Simulation summary

- Si self-diffusion along the Σ19 (331)[1-10] symmetric tilt grain boundary in diamond-cubic Si, charge state q = 0: DFT (r2SCAN) (remark: not checked against measurements; not relaxed in its magnetic state) vacancy migration barrier along [1-10] (Si vacancy) 1.17 eV, vacancy migration barrier along [11-6] (Si vacancy) 1.65 eV
- periodic bulk crystal of Al2O3 in R-3c, etch reaction 1/2 Al2O3(s) + 3 HCl(g) + DME(g) → AlCl3(DME)(g) + 1.5 H2O(g) (DME = 1,2-dimethoxyethane): r²SCAN+rVV10 net reaction energy per atom removed 0.07 eV